Computed values

compound	symmetry	method	average ε_∞	mean long-wavelength refractive index
RbNa2AgSO	Pmn21, No. 31	DFT-r2SCAN	3.414	1.848
HfSnO4	Pnc2, No. 30	HLE16	4.144	2.036